Sr₂AgWO₆ (C2/m, No. 12) by r2SCAN -> bulk modulus 112 GPa
Cs₃InBi₂ (Ibam, No. 72) by r²SCAN+rVV10 -> bulk modulus 11 GPa
CeAuAl (Pnma, No. 62) by r2SCAN -> bulk modulus 76 GPa
AgCoS2 (P63/mmc) by r2SCAN -> bulk modulus 100 GPa
CoZn₂ (Cmcm, No. 63) by r2SCAN -> bulk modulus 134 GPa
BaPtZnIn (R3m, No. 160) by r2SCAN -> bulk modulus 56 GPa
Ti₅TaRu₆ (Immm, No. 71) by r2SCAN -> bulk modulus 238 GPa
Sc2RuAl3 (P63/mmc) by r2SCAN -> bulk modulus 121 GPa